First-principles data

crystal	case	theory	remark	result
aqueous-phase rupture of the Ti–N linkage in Ti(OH)₃-NHTi(OH)₃, a molecular model of surface-oxidised titanium nitride, by water alone	+3 explicit H2O, pure H2O, hydrolysis	ωB97M-V/SMD//B3LYP-D4	this method missed its lab check; the metal has fewer neighbors than in many solids, so may react far more easily than its film; the metal may hold too few waters; ωB97M-V's barriers on metals are below measured ones; forms with a further bridge, which can be much lower, were left out	gas-phase electronic energy term in the Gibbs free energy barrier ΔG‡ at 25 °C 36.7 kJ/mol; continuum solvation term of the activation Gibbs energy ΔG‡ at 25 °C -2.5 kJ/mol; ΔH‡_thermal (25 °C, excl. ZPE) 4.7 kJ/mol; entropic contribution (−TΔS‡) to the Gibbs free energy of activation at 25 °C -9.8 kJ/mol
aqueous oxidation of the Si-H bond of Si(OH)-H on an edge of a ten-atom cage cut from silicon and capped with H, as on a (100) face (a cluster model of silicon) by H2O2 with F⁻	nonconcerted oxidation, 3 additional explicit H₂O, 1 M preformed etchant complex	ωB97M-V/SMD//B3LYP-D4	this method missed its lab check	gas-phase electronic energy term in the Gibbs free energy barrier ΔG‡ at 25 °C -51.6 kJ/mol; continuum solvation term of the activation Gibbs energy ΔG‡ at 25 °C 95.8 kJ/mol; zero-point energy contribution to the Gibbs free energy of activation at 25 °C -4.8 kJ/mol; ΔH‡_thermal (25 °C, excl. ZPE) 1.2 kJ/mol; entropic contribution (−TΔS‡) to the Gibbs free energy of activation at 25 °C 52.8 kJ/mol